First-principles data

HSE06 predicts that a film, in (001) orientation, of intermetallic In₆GaBi₂ (about 8 Å thick (on the ordered crystal's own axes)) has a work function of 3.64 eV.

HSE06 gives the (001) intermetallic V₁₁Ru surface (Immm) (6.2 Å film) a work function of 4.96 eV.

optB88-vdW gives the (010) intermetallic Hf₅ZrRu₆ surface (Cmmm) (13.6 Å film) a work function of 4.65 eV.

r²SCAN gives a (10-10) film of YPt2Ga (about 11 Å thick (on the ordered crystal's own axes)) a work function of 3.66 eV.

GGA-PBEsol gives the (10-10) surface of Au2In6Sn (P-3m1) (4.0 Å film) a work function of 4.03 eV.

HSE12s predicts that a (001) slab of Zr₂O (zirconium oxide) (P4₂/mnm) (4.9 Å film) has a work function of 3.33 eV.

GGA-PBEsol gives the (001) intermetallic Ni₃Sn surface (Pmmn) (4.5 Å film) a work function of 4.68 eV.

HSE06 gives the (11-20) intermetallic NbAuAl surface (P-6m2) (10.9 Å film) (remark: doubtful: the smearing may have much effect on the result) a work function of 4.67 eV.

HISS predicts that the (010) surface of TiV2C2 (Immm) (8.0 Å film) has a work function of 4.04 eV.

HSE06 gives a (100) slab of HfPd₂Si₂ (hafnium palladium silicide) (I4/mmm) (5.8 Å film) a work function of 4.59 eV.

HSE06 predicts that a film, in (11-20) orientation, of SrPtAs (strontium platinum arsenide) (about 11 Å thick (on the ordered crystal's own axes)) has a work function of 3.88 eV.

GGA-PBEsol gives the (100) intermetallic Zr₂AuAl₂ surface (P4/mbm) (19.7 Å film) a work function of 3.82 eV.

HSE06 predicts that the (010) surface of Ca3YHf2As6 (C2/m) (17.8 Å film) has a work function of 4.70 eV.

MVS gives the (100) intermetallic V₄NiGa surface (Cmmm) (9.8 Å film) a work function of 4.67 eV.

SCAN+rVV10 predicts that arsenic at the tellurium position (As(Te)) (site 3 of 3) in a sheet of ScSb₅Se₆Te₃ (1 in 9) (remark: doubtful) has a work function of 5.06 eV.

GGA-PBEsol gives the (10-10) Eu₂PBr surface (R-3m) (6.1 Å film) a work function of 2.95 eV.

r2SCAN+SOC gives the (10-10) intermetallic La₃IrPd₂Sn₃ surface (P-62m) (19.6 Å film) a work function of 2.61 eV.

HSE06 gives the (110) intermetallic ZrAg₅ surface (P4/mmm) (6.2 Å film) a work function of 4.01 eV.

r²SCAN gives the (100) intermetallic SrHfIr₂Al surface (I-4m2) (17.0 Å film) a work function of 3.56 eV.

GGA-PBEsol predicts that a (110) slab of Ti₂Pd₂GaSb (titanium palladium gallium antimonide) (I-42d) (8.5 Å film) has a work function of 4.17 eV.

GGA-PBEsol gives a film, in (110) orientation, of intermetallic Zr₂NbIn (about 12 Å thick, with Pb for the outermost In) a work function of 4.31 eV.

LDA predicts that a (100) slab of BaMn₂C₂ (barium manganese carbide) (I4/mmm) (8.9 Å film) has a work function of 2.91 eV.

r²SCAN gives the (100) intermetallic CaPdAuAg surface (I-4m2) (6.3 Å film) a work function of 3.48 eV.

HISS gives the (001) surface of Co8Ga (I4/mmm) (5.2 Å film) a work function of 4.11 eV.

EV93 predicts that the (100) GaInSSe surface (P2/m) (9.4 Å film) has a work function of 4.22 eV.

HSE06 predicts that a (101) slab of Ti₄NiGe₃ (titanium nickel germanide) (I4/mcm) (11.0 Å film) (remark: doubtful) has a work function of 4.01 eV.

rev-vdW-DF2 gives the (010) intermetallic YNiGa surface (Pnma) (8.5 Å film) a work function of 3.84 eV.

HSE06 predicts that a film, in (110) orientation, of ruthenium diboride (RuB₂) (about 7 Å thick) (remark: doubtful) has a work function of 5.47 eV.

r²SCAN gives a film, in (101) orientation, of intermetallic V₈Sn (about 12 Å thick ({310} on the underlying cubic axes), with Si for the outermost Sn) a work function of 3.60 eV.

HSE06 predicts that the (001) intermetallic Co₂Ni surface (I4₁/amd) (10.3 Å film) has a work function of 4.42 eV.

GGA-PBEsol gives a (110) slab of Zr₅Se₄ (zirconium selenide) (I4/m) (14.6 Å film) a work function of 3.51 eV.

HSEsol predicts that the (100) intermetallic CrRu₂ surface (C2/m) (9.3 Å film) has a work function of 4.44 eV.